Calculated properties

Hf-site Pt in ordered Hf<sub>0.5</sub>Zr<sub>0.5</sub>O<sub>2</sub> [Pc] (total magnetization (μB): 0 for q = -2, 1 for q = -3, metastable minimum for q = -3) was studied in r²SCAN (remark: one charge is never the lowest (negative U); from an extrapolated curve; such barriers missed their lab check, and real ones can be far lower), where its Marcus-theory energy barrier to electron capture, initial charge -2 equals 0.11 eV.